Calculated properties

r2SCAN run on orthorhombic LaLuSc2O6 (Pmn21) finished: magnetic moment per atom = 0.0 Bohr magnetons per atom
r²SCAN+rVV10 run on NbOS (P4/nmm) finished: magnetic moment per atom = 0.0 Bohr magnetons per atom